freestanding ZrO$_2$ membrane with (001) faces and 6 cation layers, derived from the monoclinic P21/c polymorph, 2×1 cell, bare, doped with 1 N for O and 1 F for O per 54 Å² cell, dopants in the second cation layer; r²SCAN on r²SCAN+rVV10 geometries (remark: the same calculation in r2SCAN+rVV10 missed its lab check); segregation energy relative to the middle of the film (negative if favorable) -0.059 eV per N